Simulation summary

| Compound | System | Theory | Remark | Quadrupole coupling C_Q of ¹⁷O [MHz] |
|---|---|---|---|---|
| amorphous InGaZnO4 of low density (5.24 g/cm³) | O atom (bonded to 2 In and 1 Ga; 2.09 Å from the defect) at interstitial H (charge -1; as a hydroxyl; nearest metals Zn at 2.7 Å, In at 2.7 Å, Ga at 3.0 Å, Ga at 3.1 Å and In at 3.2 Å) | LAK on r²SCAN geometries | such values missed their lab check; a learned potential made the glass; metals trap two of the electrons, and in HSE06 such forms are almost never as stable as charge +1; includes a lasting rearrangement of the glass | 4.20 |